Calculated properties

- ordered Sn0.5Ge0.125Si0.375 in No. 38: HSE06 hybrid DFT computed Eg (direct) 0.548 eV
- Mo3Pt12Al in No. 123, cell parameters taken from Cr3Pt12Al: GGA-PBEsol average nearest-neighbor distance 2.724 Å, ⟨dNN⟩ (Mo site, 12-fold coordination) 2.734 Å